Calculated properties

Compound, Space group, System, Functional, Median heat-carrier MFP [nm], Median phonon group velocity (heat-carrying modes) [km s⁻¹], Median phonon scattering time for heat-carrying modes [ps]
MgMn(CO3)2, "R-3, no. 148", evaluated at temperature T = 600 K, r²SCAN+U, 7.5, 3.5, 2.0